Calculated properties

compound & space group & case & functional & formation energy E_f [eV] \\
\hline
Sr₂RhCoSi₂ (strontium rhodium cobalt silicide) & P-4m2, tetragonal & neutral cobalt on the silicon site, 24-atom cell, from the pure elements & DFT-r2SCAN & 3.0 \\